Simulation summary

[rev-vdW-DF2] NH2NH on the (10-15) face of ruthenium precovered by N,N′-dimethylacetamidinate at 2.4 per nm², 1.69 nm² cell, Me-amd: N,N'-dimethylacetamidinate (remark: this method missed its lab check on clean surfaces; the clean surface was searched harder than the layer; the clean surface's cell may differ in width): change in adsorption energy from the clean surface (positive if weaker) = 0.77 eV
[optB88-vdW//rev-vdW-DF2] HCOO adsorbed on Mo(110) precovered with 1.1 PhMe per nm², 1.75 nm² cell (remark: the same calculation in rev-vdW-DF2 missed its lab check on clean surfaces; the clean surface's cell may differ in width): change in adsorption energy from the clean surface (positive if weaker) = -0.05 eV
[optB88-vdW//rev-vdW-DF2] Ir(hfac)(CO)2 adsorbed on Ir(211) precovered with 1.1 hfac per nm², 1.82 nm² cell, hfac: hexafluoroacetylacetonate (remark: the same calculation in rev-vdW-DF2 missed its lab check on clean surfaces; an adsorbed state may be short-lived): change in adsorption energy from the clean surface (positive if weaker) = 0.13 eV
[rev-vdW-DF2] NH2NH(ads) on Rh(211) at a preadsorbed hfac coverage of 1.7 nm⁻², 1.78 nm² cell, hfac: hexafluoroacetylacetonate (remark: this method missed its lab check on clean surfaces; the layer rearranges into a higher form than its reference, and a lower one may exist; the layer has a lower arrangement that the search missed; the search may have missed a lower arrangement of the layer; the clean surface's cell may differ in width): change in adsorption energy from the clean surface (positive if weaker) = -0.12 eV